Calculated properties

Q: What does r²SCAN+rVV10 give for a surface O atom (bonded to H and Hf, and to Zr of the adsorbate; level with the adsorbate-free surface's top heavy atom) beside intact adsorbed Zr(NMe2)4 on hydroxylated m-HfO$_{2}$(-111) with terminal and bridging OH coverages of 2.3 and 2.3 nm⁻² (coverage 0.76 per nm²) (remark: at best metastable, as a reacted form is lower)?
A: The bond length O-H is 0.96 Å, the bond length O-Hf is 2.12 Å and the bond length O-Zr (to the adsorbate) is 2.17 Å.

Task: estimate the r²SCAN+rVV10 result for a surface O atom (bonded to H and 2 Al; donating an H bond to F; 0.2 Å below the adsorbate-free surface's top heavy atom) beside reacted HF (split into F (on Al) and H (on O)) on bare amorphous Al2O3 (coverage 0.90 per nm²) (remark: one small patch, and a learned potential made the glass; other products may be lower).
Answer: bond length O-H 0.98 Å, shortest bond length O-Al 1.81 Å, longest bond length O-Al 1.87 Å and hydrogen-bond length from H to its acceptor (donated to F) 1.69 Å

Q: What does r²SCAN+rVV10 give for a surface O atom (bonded to H and Si, and to Hf of the adsorbate; level with the adsorbate-free surface's top heavy atom) beside the adsorbed product of the step Hf-O-H* + SiH3(NiPr2) → Hf-O-SiH3* + HNiPr2 (earlier: HfCl4 binds at O-H and loses Cl as HCl, then H2O replaces the grafted group's Cl with OH, releasing HCl (three times)) on α-cristobalite SiO2(101) with 4.9 single silanols per nm² (coverage 0.61 per nm²) (remark: the product may have lower forms)?
A: The bond length O-H is 0.97 Å, the bond length O-Si is 1.67 Å and the bond length O-Hf (to the adsorbate) is 2.35 Å.